DFT results

Si₃As₄O₁₂ (C2, #5)
functional: HSE
calculated smallest direct gap: 4.93 eV
calculated Eg (with SOC): 4.67 eV

PbS₅ (P2₁/m, #11)
functional: optB86b-vdW
density: 4.10 g/cm3
energy relative to competing phases: 56 meV/atom

ordered AlSb₀.₈P₀.₂ (R3m, #160)
functional: r2SCAN+rVV10
bulk modulus: 61 GPa

NaCu₃S₂ (P3̄m1, #164)
functional: r2SCAN+rVV10
calculated smallest direct gap: 1.21 eV

VS (P63/mmc)
functional: HSE
remark: without scattering by spins
lattice thermal conductivity along the a axis at room temperature from the Boltzmann transport equation with HSE06: 24.02 W/m-K
BTE-calculated LTC along the b axis at room temperature using HSE06: 24.02 W/m-K
HSE06 κph(300 K) along the crystallographic c axis from the Peierls–Boltzmann equation: 27.15 W/m-K
isotopically pure mean κL at room temperature (HSE06, BTE): 25.20 W/m-K
largest principal value of the lattice thermal conductivity tensor at room temperature (HSE06, phonon BTE): 27.15 W/m-K

RbBa3O2 (Pmmn), (101) surface
functional: r²SCAN
E_vac − EF: 2.19 eV

Zn₂AsN₃ (Cmc2₁, #36), temperature: 300
functional: r²SCAN
largest principal value of the r2SCAN BTE lattice thermal conductivity tensor at room temperature: 40.33 W/m-K
Tr(κL)/3 of the isotopically pure material at room temperature (BTE, r2SCAN functional): 39.38 W/m-K
four-phonon contribution to the total scattering rate of heat-carrying phonons at room temperature (BTE, r2SCAN): 4.6 %
κ-weighted median phonon MFP (r2SCAN, BTE, 300 K): 322.3 nm
r2SCAN phonon thermal conductivity in the a direction at room temperature from Boltzmann transport theory: 35.86 W/m-K
lattice thermal cond. κ_latt ∥ b (T = 300 K, r2SCAN, Boltzmann eq.): 37.34 W/m-K

ZnMnO₃ (R3̄, #148)
functional: r2SCAN+U
maximum local moment m_max: 2.65 μ_B
volume magnetization μ0M: 0.72 T
energy advantage of parallel spin alignment over the best alternative arrangement: 5 meV per magnetic atom

LaInSb₂ (P2₁/m, #11), spin-orbit: if heavy
functional: the Boltzmann equation for a metal (on r2SCAN's electron-phonon coupling, with PBEsol's spin-orbit correction)
phonon-limited electrical resistivity at room temperature (r2SCAN, including any spin-orbit correction): 49.06 μΩ·cm
e-ph-limited resistivity at room temperature, minimised over current direction: 28.96 μΩ·cm
ratio of the largest to the smallest principal resistivity: 11.43
r2SCAN electron mean free path at room temperature, including any spin-orbit correction: 7.0 nm
Drude momentum relaxation time of electrons at room temperature in r2SCAN, with any spin-orbit coupling correction included: 7.4 fs
ρ(300 K) for 8 nm × 8 nm wire (r2SCAN, SOC-corrected where applicable): 50.4 μΩ·cm

K₂NaFeF₆ (Fm3̄m, #225)
functional: r²SCAN
bulk modulus: 51 GPa

ScMg₉N₂ (R3m, #160)
functional: r²SCAN
density: 2.15 g/cm3
energy relative to competing phases: 36 meV/atom
cohesive energy Ec: 2.94 eV atom⁻¹
DOS(EF): 0.23 per eV per atom

Ru2Be3Ge (P4/mmm)
functional: GGA-PBEsol
bulk modulus: 187 GPa